Simulation summary

## wurtzite AlN (P6_3mc, No. 186), yttrium substitutional on aluminum paired with an oxygen substitutional on nitrogen, charge 0, spin 1/2, about C1 symmetry, nucleus: N with 4 Al at 1.87 to 1.90 Å, 1.9 Å from the atom with the most spin
hybrid DFT (HSE06) results
remark: this charge is never the stable one
isotropic hyperfine parameter A_iso of ¹⁴N: 35.8 MHz
dipolar hyperfine coupling T of ¹⁴N (A∥ = A_iso + 2T): 2.16 MHz
C_Q(¹⁴N): -0.20 MHz
quadrupole asymmetry parameter: 0.74
spin-up minus spin-down electron count in the atom's Voronoi cell: 0.061 electrons
s contribution to the site's PAW-sphere spin magnetisation: 0.011 electrons

## alpha-GaN, oxygen substitutional on nitrogen paired with an iron substitutional on gallium, charge +1, spin 5/2, about Cs symmetry, nucleus: N with 1 Fe at 1.94 Å and 3 Ga at 1.95 to 1.96 Å, 1.94 Å from the atom with the most spin, mean of 2 alike
hybrid DFT (HSE06) results
isotropic hyperfine parameter A_iso of ¹⁴N: 4.65 MHz
dipolar hyperfine coupling T of ¹⁴N (A∥ = A_iso + 2T): 1.04 MHz
C_Q(¹⁴N): -0.64 MHz
quadrupole asymmetry parameter: 0.16
spin-up minus spin-down electron count in the atom's Voronoi cell: 0.186 electrons
s contribution to the site's PAW-sphere spin magnetisation: 0.009 electrons

## h-BN (P6_3/mmc, No. 194), nitrogen monovacancy paired with a carbon substitutional on boron, at the measured lattice, charge -1, spin 1/2, about C1 symmetry, nucleus: N with 3 B at 1.44 to 1.47 Å, 2.83 Å from the atom with the most spin
DD-PBE0 on HSE06 geometries results
remark: this charge is never the stable one
isotropic hyperfine parameter A_iso of ¹⁴N: 0.68 MHz
dipolar hyperfine coupling T of ¹⁴N (A∥ = A_iso + 2T): 1.47 MHz
C_Q(¹⁴N): -0.71 MHz
spin-up minus spin-down electron count in the atom's Voronoi cell: 0.026 electrons